{"compound": "Cl/Si(100)-(2×1) with Cl-Si-Si-Cl dimers", "system": "etch step (*Si)2(*SiCl)Si• + CHF3(g) → (*Si)2(*SiCl)SiF + CHF2(g) (the dangling bond taking F from CHF3), supercell cross-section 1.18 nm²", "method": "HSE06-D3(BJ)//r²SCAN+rVV10", "remark": "not checked against measurements", "E_ads = E(surface + reactant) − E(surface) − E(reactant) [eV]": -0.16, "energy of reaction for infinitely separated reactants and products [eV]": -0.15, "ΔE_rxn from isolated reactants to adsorbed products (before desorption) [eV]": -0.27, "E_des of the gaseous product [eV]": 0.12}
{"compound": "2×1-reconstructed clean Si(001)", "system": "reaction SiH2Cl2(g) → SiHCl2* + H* (dissociative adsorption; SiHCl2 goes to the Ge atom and H to the Si atom) at the two atoms of one dimer (bare Si and bare Ge), periodic surface cell, 2.36 nm²", "method": "HSE06-D3(BJ)//r²SCAN+rVV10", "remark": "not checked against measurements", "adsorption energy before reaction, E(adsorbed) − E(separated) [eV]": -0.66, "energy of the product relative to the separated reactants [eV]": -2.17}
{"compound": "α-cristobalite SiO2(101) with 4.9 single silanols per nm²", "system": "reaction O-SiH2I* + H2O → O-SiH2(OH)* + HI (co-reactant's ligand exchange; following O-H* + SiH2I2 → O-SiH2I* + HI; the grafted Si is bonded to one O of the surface), 1.63 nm² cell", "method": "r²SCAN+rVV10", "remark": "not checked against measurements", "adsorption energy before reaction, E(adsorbed) − E(separated) [eV]": -0.74, "E_rxn (separated products vs. separated reactants) [eV]": -0.46, "energy of reaction from isolated reactants to adsorbed products, before any product desorbs [eV]": -0.75, "energy required to desorb the gaseous product [eV]": 0.29}
{"compound": "beta-Si3N4 (0001) surface, 6.0 NH2/nm² + 6.0 NH/nm²", "system": "reaction N-H* + Si2Cl6 → N-Si(SiCl3)Cl2* + HCl (first ligand exchange; SiCl3 = trichlorosilyl), periodic surface cell, 1.50 nm²", "method": "r²SCAN+rVV10", "remark": "not checked against measurements", "adsorption energy before reaction, E(adsorbed) − E(separated) [eV]": -0.78}